r2SCAN run on CaMn2As2 (P4/nmm) (remark: not the ground state; doubtful) finished: optical extinction coefficient at a wavelength of 589 nm = 1.948
rev-vdW-DF2 run on As4Se2S3 (C2/c), uniaxial strain ∥ [100]: -1.2% (remark: doubtful) finished: optical extinction coefficient at a wavelength of 589 nm = 1.629
r2SCAN run on CuCd2GaS4 (Pmn21), on the lattice of CuCd2GaSe4 (remark: doubtful) finished: optical extinction coefficient at a wavelength of 589 nm = 0.301
PBEsol run on full-Heusler MnCo2Ge (remark: doubtful: two programs disagree under PBEsol) finished: optical extinction coefficient at a wavelength of 589 nm = 3.611
r2SCAN run on Ta3WCN2 (Imm2) (remark: doubtful: two programs disagree under PBEsol) finished: optical extinction coefficient at a wavelength of 589 nm = 3.375, optical extinction coefficient at a wavelength of 193 nm = 2.042
r²SCAN-L run on Mn3Ta5 (P4/mmm) (remark: doubtful) finished: optical extinction coefficient at a wavelength of 589 nm = 4.031
DD-r²SCANH run on Ca3Ga3Sn2VO14 (P321), with the lattice vectors of Ca3Al3Sn2VO14 (remark: doubtful) finished: optical extinction coefficient at a wavelength of 589 nm = 0.000
r2SCAN run on CrRuFeGa (F-43m) (remark: doubtful: two programs disagree under PBEsol) finished: optical extinction coefficient at a wavelength of 589 nm = 3.907
PBEsol run on CuPtCo2O4 (P2/m) (remark: doubtful: two programs disagree under PBEsol) finished: optical extinction coefficient at a wavelength of 589 nm = 2.614, optical extinction coefficient at a wavelength of 193 nm = 1.688
PBEsol run on AuAgPd6In4 (P3m1) finished: optical extinction coefficient at a wavelength of 589 nm = 3.103, optical extinction coefficient at a wavelength of 193 nm = 1.705
SCAN+rVV10 run on ordered Sn0.5Si2.5C (Pmm2), +5.4% [010]/[100] shear strain (remark: doubtful) finished: optical extinction coefficient at a wavelength of 589 nm = 3.799
r2SCAN run on ordered Cd0.8Zn0.2S (I-4m2), -2.4% equibiaxial strain in (001) (remark: doubtful) finished: optical extinction coefficient at a wavelength of 589 nm = 0.227
r2SCAN run on bcc chromium metal (remark: doubtful: two programs disagree under PBEsol) finished: optical extinction coefficient at a wavelength of 589 nm = 4.105, optical extinction coefficient at a wavelength of 193 nm = 2.451
r²SCAN+rVV10 run on TiSe5 (Cmcm), +2.4% equibiaxial strain in (010) (remark: doubtful) finished: optical extinction coefficient at a wavelength of 589 nm = 2.382
SOGGA run on In3PAsSb (Pm), -2.4% uniaxial strain along [100] (remark: doubtful) finished: optical extinction coefficient at a wavelength of 589 nm = 1.515
TASK run on ordered AgCNTe0.75S0.25 (Pm), +4.5% equibiaxial strain in (001) (remark: doubtful) finished: optical extinction coefficient at a wavelength of 589 nm = 0.000
PBEsol run on Hf2NbB4 (Immm) (remark: doubtful: two programs disagree under PBEsol) finished: optical extinction coefficient at a wavelength of 589 nm = 3.080
r2SCAN run on V5RhGa2 (P-4m2) (remark: doubtful: two programs disagree under PBEsol) finished: optical extinction coefficient at a wavelength of 589 nm = 3.953, optical extinction coefficient at a wavelength of 193 nm = 2.230
PBEsol run on In4Al2Sb3As3 (P-4m2), +2.4% (001) biaxial strain, out-of-plane dimension fixed (remark: doubtful) finished: optical extinction coefficient at a wavelength of 589 nm = 1.422
PBEsol run on RuPt8 (I4/mmm) (remark: doubtful) finished: optical extinction coefficient at a wavelength of 589 nm = 5.350, real part of the complex refractive index at 193 nm = 1.197, optical extinction coefficient at a wavelength of 193 nm = 1.396
RS-DDH run on orthorhombic silicon disulfide, -4.5% (010) biaxial strain, out-of-plane dimension fixed finished: optical extinction coefficient at a wavelength of 589 nm = 0.000
r2SCAN run on ordered In0.8Al0.2P0.8Sb0.2 (Imm2), at 4 gigapascals (remark: doubtful) finished: optical extinction coefficient at a wavelength of 589 nm = 0.248, real part of the complex refractive index at 193 nm = 1.284
r2SCAN run on cobalt phosphosulfide (Pca21) (remark: doubtful: two programs disagree under PBEsol) finished: optical extinction coefficient at a wavelength of 589 nm = 1.064
TM run on Cd3PbS3Se (P4/mmm), with the lattice vectors of Cd3HgS3Se (remark: doubtful) finished: optical extinction coefficient at a wavelength of 589 nm = 0.827
LAK run on ordered Si0.5Ge0.375Sn0.125 (Cmm2) (remark: doubtful) finished: optical extinction coefficient at a wavelength of 589 nm = 0.256
r2SCAN run on Mn5Co (P-62m), +4.5% [0001]/[11-20] shear strain (remark: doubtful: two programs disagree under PBEsol) finished: optical extinction coefficient at a wavelength of 589 nm = 5.922, real part of the complex refractive index at 193 nm = 0.694, optical extinction coefficient at a wavelength of 193 nm = 2.132
r2SCAN run on Pt5Au (Cmmm) (remark: doubtful: two programs disagree under PBEsol) finished: optical extinction coefficient at a wavelength of 589 nm = 4.826
r2SCAN run on Hf3GeO (Cmcm), uniaxial strain ∥ [100]: +2.4% (remark: doubtful: two programs disagree under PBEsol) finished: optical extinction coefficient at a wavelength of 589 nm = 2.840
HSE06 run on MnSe (P-3m1), -2% biaxial strain in the (0001) plane finished: optical extinction coefficient at a wavelength of 589 nm = 0.000
PBEsol run on Nb3WC2N2 (P3m1) (remark: doubtful: two programs disagree under PBEsol) finished: optical extinction coefficient at a wavelength of 589 nm = 2.080
PBEsol run on MnP-type molybdenum monoarsenide (remark: doubtful: two programs disagree under PBEsol) finished: optical extinction coefficient at a wavelength of 589 nm = 2.243
r2SCAN run on Cr4NiGaC2 (P-6m2) (remark: doubtful: two programs disagree under PBEsol) finished: optical extinction coefficient at a wavelength of 589 nm = 3.726